When CoRuBr6 (space group C2/m) is calculated with r2SCAN+rVV10, the density is 5.143 g/cm³, the average nearest-neighbor distance is 2.421 Å, the a-axis lattice constant is 6.369 Å, the unit-cell parameter b is 10.89 Å, the unit-cell edge length c is 6.378 Å and the conventional unit cell angle β is 111.1 deg.
We ran DFT-PBEsol on HgMoF6 (space group R-3) and found that its density is 4.346 g/cm³, its average nearest-neighbor distance is 2.022 Å, its a-axis lattice constant is 5.756 Å, its unit-cell edge length c is 16.41 Å and its ⟨d⟩ from the Mo site to its 6 NNs is 1.838 Å.
We ran r2SCAN+D3(BJ) on HfNbS4 (space group C2/m) and found that its density is 5.372 g/cm³, its average nearest-neighbor distance is 2.488 Å, its a-axis lattice constant is 13.17 Å, its unit-cell parameter b is 3.474 Å, its unit-cell edge length c is 6.066 Å and its conventional unit cell angle β is 117.1 deg.
When Sr2ZrNbO6 (space group #12) is calculated with DFT-r2SCAN, the density is 5.594 g/cm³, the average nearest-neighbor distance is 2.138 Å, the a-axis lattice constant is 9.948 Å, the unit-cell parameter b is 5.760 Å, the unit-cell edge length c is 5.793 Å and the conventional unit cell angle β is 125.5 deg.
When CoRhAs2 (space group Pmc21) is calculated with DFT-r2SCAN, the density is 9.006 g/cm³, the average nearest-neighbor distance is 2.359 Å, the a-axis lattice constant is 3.511 Å, the unit-cell parameter b is 5.958 Å, the unit-cell edge length c is 5.493 Å and the shortest Rh–X distance (X any atom) is 2.385 Å.
We ran DFT-r2SCAN on IrPd5Si3 (space group I-4m2) and found that its density is 9.855 g/cm³, its average nearest-neighbor distance is 2.433 Å, its a-axis lattice constant is 4.008 Å, its unit-cell edge length c is 16.96 Å and its ⟨d⟩ from the Ir site to its 4 NNs is 2.410 Å.
We ran DFT-r2SCAN on Au12Zn3Cu (space group Im-3m) (+2.4% biaxial strain in the (001) plane) and found that its density is 16.33 g/cm³, its average nearest-neighbor distance is 2.826 Å, its shortest Cu–neighbor distance in the first coordination shell is 2.850 Å, its d_max from Cu to its first coordination shell is 2.886 Å and its perpendicular strain ε⊥ along the (001) normal is -4.023 %.
We ran DFT-r2SCAN on Sc5RhNi4 (space group P4/mmm) and found that its density is 5.894 g/cm³, its average nearest-neighbor distance is 2.735 Å, its a-axis lattice constant is 3.164 Å, its unit-cell edge length c is 15.83 Å and its ⟨d⟩ from the Ni site to its 8 NNs is 2.734 Å.
We ran DFT-PBEsol on Sc4FeZn (space group #123) and found that its density is 4.388 g/cm³, its average nearest-neighbor distance is 2.739 Å, its a-axis lattice constant is 3.163 Å, its unit-cell edge length c is 11.39 Å and its mean first-shell distance at the Sc site is 3.088 Å.
When Rh5Pt (space group #189) is calculated with DFT-r2SCAN (remark: doubtful: two programs disagree under PBEsol), the density is 13.99 g/cm³.
We ran DFT-PBEsol on Ag3Ni (space group P4/mmm) and found that its density is 10.57 g/cm³, its average nearest-neighbor distance is 2.678 Å, its a-axis lattice constant is 2.817 Å, its unit-cell edge length c is 7.571 Å and its ⟨d⟩ from the Ag site to its 12 NNs is 2.799 Å.
We ran DFT-r2SCAN on PdGa (space group #221) and found that its density is 10.03 g/cm³, its average nearest-neighbor distance is 2.665 Å, its a-axis lattice constant is 3.078 Å and its ⟨d⟩ from the Ga site to its 8 NNs is 2.665 Å.
We ran rev-vdW-DF2 on HfWSnS6 (space group #8) and found that its density is 5.802 g/cm³, its average nearest-neighbor distance is 2.461 Å, its a-axis lattice constant is 13.03 Å, its unit-cell parameter b is 3.506 Å, its unit-cell edge length c is 8.672 Å and its conventional unit cell angle β is 103.3 deg.
When BaSi2 (space group P4332) (+1.2% biaxial strain in the (001) plane) is calculated with DFT-HSE06, the density is 4.191 g/cm³, the average nearest-neighbor distance is 2.756 Å, the shortest Ba–neighbor distance in the first coordination shell is 3.366 Å, the d_max from Ba to its first coordination shell is 3.424 Å and the perpendicular strain ε⊥ along the (001) normal is -0.922 %. Experimentally, unstrained BaSi2 (orthorhombic BaSi2 type, Pnma) has a density of 3.68 g/cm³.
We ran DFT-r2SCAN on Ti6NiAl (space group #200) (-0.5% (001) biaxial strain) and found that its density is 4.956 g/cm³, its average nearest-neighbor distance is 2.505 Å, its shortest Al–neighbor distance in the first coordination shell is 2.807 Å, its d_max from Al to its first coordination shell is 2.826 Å and its perpendicular strain ε⊥ along the (001) normal is 0.440 %.
When Ti4MnCo (space group #65) is calculated with DFT-r2SCAN, the density is 5.957 g/cm³, the average nearest-neighbor distance is 2.562 Å, the a-axis lattice constant is 4.228 Å, the unit-cell parameter b is 9.539 Å, the unit-cell edge length c is 4.221 Å and the ⟨d⟩ from the Mn site to its 8 NNs is 2.565 Å.